DFT-r2SCAN predicts that Hf4InGa in C2/m (at the lattice parameters of Ti4InGa) (remark: doubtful: it relaxed to a cell whose proportions differ from the given one's by over 8%) has a lowest optical phonon at the zone centre (negative if imaginary) of 51.31 cm⁻¹.